DFT results

When AlNiLaMg (110) (Cmc21, orthorhombic) (4.0 Å thick) is calculated with HSE06 (remark: doubtful: it includes the strain energy of another functional's geometry), the surface energy per unit area is 1.12 J/m^2.

When LuY3Ca2O8 (Cm, monoclinic) is calculated with r2SCAN, the ΔEf is -3.67 eV atom⁻¹.

When Zn substituting for Cu (next to 6 Au and 6 Cu) in Au4Cu5 (I4/mmm) (1 in 15) is calculated with WC, the density of electronic states g(E) within roughly 0.4 eV on either side of the Fermi level is 0.251 states/eV per atom.

When a neutral P vacancy in Ga2PBi (I-42d) (32-atom cell, from the pure elements) is calculated with N12 (remark: doubtful: it includes the strain energy of another functional's geometry), the ΔEf is 2.63 eV.

When a 2D form of TiS5 (Cmcm, orthorhombic) (thickness 1 layer) is calculated with r2SCAN+D3(BJ), the cleavage energy Ecl is 0.33 J/m^2.

We ran r2SCAN on Al3Cu2Ag3 (P3m1, trigonal) and found that its V/N is 15.3 Å^3/atom.

We ran LDA on Bi substituting for S (site 1 of 3) in wurtzite-stannite Cu2ZnGeS4 (Pmn21) (1 in 16) (remark: doubtful: it includes the strain energy of another functional's geometry) and found that its substitution energy E_sub is 2.84 eV.

We ran PBEsol on the (001) surface of Ba2MgO3 (C2/c) (18.7 Å film) and found that its E_vac − E_CBM is 1.44 eV.

We ran r2SCAN on a thin (110)-oriented layer of Au2PtLa8 (thickness ≈ 10 Å, indices referred to the ordered cell) and found that its workfunction is 2.76 eV.

We ran HSE06 on CoY3Te (P21/m, monoclinic) and found that its density of electronic states g(E) within roughly 0.4 eV on either side of the Fermi level is 0.539 states/eV per atom.

We ran PBEsol on Eu2PI (11-20) (R-3m, rhombohedral) (4.3 Å thick) and found that its ionization energy is 2.58 eV.

When the (110) surface of ZrSnTe4 (Imma) (8.4 Å film) is calculated with HSEsol, the calculated smallest direct gap is 0.248 eV.

When Al3GaAs2Sb2 (Cm, monoclinic) is calculated with HSE06, the ΔEf is -0.40 eV atom⁻¹.

We ran LDA on GaPd2Sr2 (100) (Immm, orthorhombic) (8.6 Å thick) and found that its surface energy per unit area is 1.07 J/m^2.

When CuIr5MoW5 (Pm, monoclinic) is calculated with HSEsol, the density of electronic states g(E) within roughly 0.4 eV on either side of the Fermi level is 0.458 states/eV per atom.

We ran vdW-DF-cx on a neutral Co_{Zn} center in Ga2ZnCoSc4 (R-3m, rhombohedral) (supercell of 32 atoms) and found that its density of electronic states g(E) within roughly 0.4 eV on either side of the Fermi level is 0.603 states/eV per atom, its spin polarization P close to the Fermi level is 1.20 %, its total magnetic moment per cell is 2.78 μ_B and its largest on-site spin moment is 1.008 μ_B.

When Al3GaB2As6 (P3m1, trigonal) is calculated with r2SCAN, the unit cell dimension a is 3.813 Å and the lattice constant c is 18.86 Å.

When Al12NbTaTi2 (P4/mmm, tetragonal) is calculated with HSE06, the density of electronic states g(E) within roughly 0.4 eV on either side of the Fermi level is 0.236 states/eV per atom, the VRH shear modulus G is 107.3 GPa, the VRH-averaged elastic modulus E is 250.8 GPa, the stiffness matrix element C11 is 238.2 GPa, the stiffness matrix element C12 is 100.6 GPa and the stiffness matrix element C13 is 48.19 GPa.

When NiNbB2 (001) (Pnma, orthorhombic) (8.1 Å thick) is calculated with PBEsol, the surface energy per unit area is 3.28 J/m^2.

We ran DSH on ZrHfH4S4 (C2/m, monoclinic) and found that its calculated band gap Eg is 2.50 eV.

When the (11-20) surface of V3Mo2 (R-3m) (6.3 Å film) is calculated with PBEsol, the density of electronic states g(E) within roughly 0.2 eV on either side of the Fermi level is 1.287 states/eV per atom.

We ran r2SCAN+rVV10 on Al3Ni3PtCo (110) (P4mm, tetragonal) (10.0 Å thick) and found that its workfunction is 5.00 eV.

We ran r2SCAN+D3(BJ)-ATM on a Sn_{Ge} center in Cu3Ca2Ge (P63/mmc, hexagonal) (1 out of 6) and found that its substitution energy E_sub is 0.18 eV.

When AsP3 (P-1) is calculated with vdW-DF2, the VRH shear modulus G is 14.05 GPa, the VRH-averaged elastic modulus E is 35.62 GPa, the alloy formation energy referenced to the Cmce phases of phosphorus and arsenic is 20.96 meV/atom and the Voigt-Reuss-Hill Poisson ratio ν_VRH is 0.268.